HSE06 run on AlN (Fm-3m), +1.5% uniaxial strain along [001] finished: electron band mass = 0.38 m_0